First-principles data

formula	system	theory	remark	result
gaseous SiMe3(nPr)	name: trimethyl(propyl)silane	ωB97M-V without VV10//ωB97X-D3(BJ)	-	electric dipole moment 0.02 D
gaseous [BCl2(OH)]2	-	PBE0-D3(BJ)	-	molecular dipole moment 1.99 D; HOMO eigenvalue -9.15 eV; computed HOMO-LUMO energy gap 8.19 eV; zero point energy 116.9 kJ/mol; standard entropy S° at 298 K 441 J/(mol K); harmonic wavenumber of the strongest infrared band 3650 1/cm
an isolated pair of neutral Co and Se atoms	lowest electronic state found, positive if the Se end is positive	scalar-relativistic r2SCAN	-	μ at 2 Å separation -3.78 D
gaseous CoHCl3	-	ωB97X-D3(BJ)	spin-contaminated; a species has a lower, rearranged form	electric dipole moment 0.61 D
gaseous AlMe2(SiMe3)	-	PBE0-D3(BJ)	-	molecular dipole moment 0.04 D; HOMO eigenvalue -6.38 eV; computed HOMO-LUMO energy gap 5.22 eV; zero point energy 476.7 kJ/mol; standard entropy S° at 298 K 503 J/(mol K); harmonic wavenumber of the strongest infrared band 738 1/cm
isolated neutral Ga–Te atom pair	lowest electronic state found, positive if the Te end is positive	scalar-relativistic r2SCAN	the basis may hold a barely bound electron too tightly	μ at 0.4 Å separation -1.72 D
isolated neutral P–Kr atom pair	lowest electronic state found, positive if the Kr end is positive	scalar-relativistic r2SCAN	-	μ at 0.2 Å separation 1.74 D; μ at 0.25 Å separation -2.98 D; μ at 0.3 Å separation -1.17 D; μ at 0.35 Å separation -1.34 D; μ at 0.4 Å separation 0.48 D; μ at 0.45 Å separation 0.46 D
isolated neutral He–Cu atom pair	lowest electronic state found, positive if the Cu end is positive	scalar-relativistic r2SCAN	-	μ at 1.2 Å separation -2.39 D; μ at 1.3 Å separation -2.34 D; μ at 1.4 Å separation -2.24 D; μ at 1.5 Å separation -2.11 D; μ at 1.6 Å separation -1.96 D; μ at 1.8 Å separation -1.62 D
gaseous AsHCl2	name: dichloroarsine	ωB97M-V without VV10//ωB97X-D3(BJ)	-	electric dipole moment 1.98 D
isolated neutral Rh–Hg atom pair	lowest electronic state found, positive if the Hg end is positive	scalar-relativistic r2SCAN	-	μ at 2.6 Å separation 0.50 D
gaseous MoO2((CH3)3CNH)Br	-	ωB97X-D3(BJ)	-	electric dipole moment 4.97 D
gaseous W(iPr)Cl5	name: pentachloro(isopropyl)tungsten	ωB97M-V without VV10//ωB97X-D3(BJ)	-	electric dipole moment 3.14 D